First-principles data

HSE06 predicts that PbSnSSe (Cm, monoclinic) has a formation energy from the elements of -0.49 eV/atom.
r2SCAN predicts that In substituting for Sn in PtAu2Sn3 (R-3c) (1 in 12) has a cell parameter a of 7.323 Å, a lattice parameter c of 16.89 Å, a mean dopant-site bond length (CN = 6) of 2.826 Å and a change in average atomic volume of -0.231 %.
MACE-MPA-0 (machine-learned potential) gives neutral Te_Pt (next to 2 Ag and 4 Te) in Pt2AgTe3 (P-3m1, trigonal) (vs. pure elements, 36 atoms/cell) a defect formation enthalpy ΔH_f of 1.09 eV.
HSE06 predicts that neutral N_i in La5Sn3Cl (P63/mcm, hexagonal) (vs. pure elements, 36 atoms/cell) (remark: doubtful: it includes the strain energy of another functional's geometry) has a defect formation enthalpy ΔH_f of -0.89 eV.
r²SCAN-L predicts that Mo substituting for Nb (next to 5 Nb and 3 W) in Nb4W3 (R-3m) (1 in 16) has a density of states within about 0.4 eV of the Fermi energy of 0.807 states/eV per atom.
rVV10 gives the SrIr2Ge2 (100) surface (I4/mmm, tetragonal) (8.4 Å thin film) (remark: doubtful: it includes the strain energy of another functional's geometry) a γ_surf of 1.42 J/m^2.
r2SCAN predicts that Mn_Mo (site 2 of 4) in MoRu2 (P3m1, trigonal) (25% Mn-doped) has a density of states within about 0.4 eV of the Fermi energy of 0.881 states/eV per atom.
GAM predicts that Lu_Ba in NiAs-type baria (P63/mmc, hexagonal) (12.5% Lu-doped) has a maximum spin magnetic moment on a single atom of 0.043 Bohr magnetons.
rVV10 predicts that TiTe (titanium(II) telluride) (P4/nmm, tetragonal) has a formation energy from the elements of -0.60 eV/atom.
In the lab, undoped GeSe2 (amorphous) shows an optical gap of 2.2 eV (optical absorption). HSE06 predicts that Ti_Ge in GeSe2 (germanium(IV) selenide) (I-42d, tetragonal) (1-in-16 replacement) has a computed maximum bandgap in the neighbourhood of the Fermi energy of 1.974 eV and a computed energy gap between occupied and unoccupied states of 1.974 eV.
PET-MAD-S 1.6 (machine-learned potential) predicts that the AcTlSe2 (11-20) surface (R-3m, rhombohedral) (9.0 Å thin film) has a γ_surf of 0.62 J/m^2.
MS-PBEl gives the Ti3Nb (010) surface (Amm2, orthorhombic) (9.5 Å thin film) a work function Φ of 3.18 eV.
HSE06 gives Bi substituting for S (next to 1 Ag, 2 Y and 1 Zr) in YAgZrS4 (Imma) (1 in 16) (remark: doubtful: it includes the strain energy of another functional's geometry) an energy of substitution of 4.13 eV.
HSE12 gives La3Zn8GaIn3 (P1, triclinic) (two dopants in close proximity) a density of states within about 0.4 eV of the Fermi energy of 0.311 states/eV per atom.
r²SCAN+D3(BJ) predicts that La8AuZn2 (P-1, triclinic) has a density of states within about 0.4 eV of the Fermi energy of 1.011 states/eV per atom.
optB88-vdW gives W substituting for Ti (site 2 of 2) in Ti3NTe (Cmcm) (1 in 18) (remark: doubtful: it includes the strain energy of another functional's geometry) an energy of substitution of 2.20 eV.